Simulation summary

m-hafnium(IV) oxide, N–In defect pair (N_O–In_Hf), charge -1, spin 1/2, on the O site with 3 Hf at a mean 2.08 Å, about C1 symmetry, nucleus: N with 2 Hf at 2.10 to 2.16 Å and 1 In at 2.11 Å, part of the defect and with the most spin by HSE06 (remark: this charge is never the stable one) → isotropic hyperfine parameter A_iso of ¹⁴N 20.2 MHz, ¹⁴N anisotropic hyperfine constant b (A∥ = a + 2b) 37.8 MHz, C_Q(¹⁴N) 6.09 MHz, asymmetry of the EFG tensor 0.34, local spin population from Voronoi analysis 0.880 electrons, site-projected net spin of s character (PAW sphere) 0.018 electrons
alpha-quartz silicon(IV) oxide (P3221), vacancy–vacancy defect pair (V_O–V_O), net spin moment: 0 μB for charge 0, 1 μB for charge -1, metastable defect configuration for charge 0 by DD-r²SCAN → acceptor ionization energy (−1/0) 8.65 eV, (−1/0) charge transition level below the CBM 1.93 eV